TaSiC2 [P6_3mc, no. 186], +3% uniaxial strain parallel to [1-100] by MACE-MPA-0 (machine-learned potential) -> strain energy 6.343 meV atom⁻¹, uniaxial stress (tension positive) 5.479 GPa
Si3C [P3m1], +1.6% biaxial strain in the (0001) plane by SevenNet-0 (machine-learned potential) (remark: doubtful: it relaxed to a cell whose proportions differ from the given one's by over 8%) -> strain energy 1.592 meV atom⁻¹, mean biaxial stress (tension positive) 1.065 GPa
In2GaN3 [Pm, no. 6], +1.2% uniaxial strain parallel to [010] by PBEsol -> strain energy 1.030 meV atom⁻¹, uniaxial stress (tension positive) 2.003 GPa
Ru3PtPdNi [Pmm2], +2% biaxial strain in the (001) plane, other dimensions held by CHGNet 0.3.0 (machine-learned potential) -> strain energy 16.48 meV atom⁻¹, mean biaxial stress (tension positive) 8.934 GPa
Te4Se5 [P1, no. 1], biaxial ε_∥ = +1.5%, (100) plane by PBEsol -> strain energy 2.200 meV atom⁻¹, mean biaxial stress (tension positive) 0.879 GPa
Ruddlesden-Popper Sr3Fe2O6 [I4/mmm], +2.4% biaxial strain in the (110) plane by rigid-ion Morse (force field) -> strain energy 11.57 meV atom⁻¹, mean biaxial stress (tension positive) 5.298 GPa
MoSeTe [P-6m2, no. 187], biaxial ε_∥ = -1.5%, (0001) plane by rVV10 -> strain energy 5.518 meV atom⁻¹, mean biaxial stress (tension positive) -2.565 GPa
enargite-type Cu3PS4, +6.75% shear, axes [100] and [001] by r2SCAN -> strain energy 8.590 meV atom⁻¹, tangential stress 2.353 GPa
SiO2 [P6222], +1.2% biaxial strain in the (10-10) plane by rigid-ion Morse (force field) -> strain energy 2.640 meV atom⁻¹, mean biaxial stress (tension positive) 2.534 GPa
wurtzite InSb, biaxial ε_∥ = +1.6%, (0001) plane by PBE -> strain energy 4.553 meV atom⁻¹, mean biaxial stress (tension positive) 1.222 GPa
TiCoNiSi3 [R3m, no. 160], biaxial ε_∥ = -2%, (0001) plane by PET-OMat-S (machine-learned potential) -> strain energy 10.29 meV atom⁻¹, mean biaxial stress (tension positive) -6.174 GPa
BaZnOS [Cmcm, no. 63], -2% uniaxial strain parallel to [100] by r2SCAN -> strain energy 2.630 meV atom⁻¹, uniaxial stress (tension positive) -2.165 GPa